Crystal, Symmetry, Method, Remark, Energy of mixing from AgIn2 and NiIn2 in the I4/mcm structure [meV/atom]
NiAg3In8, "P422, No. 89", DFT (LDA), doubtful: it includes the strain energy of another functional's geometry, 18.50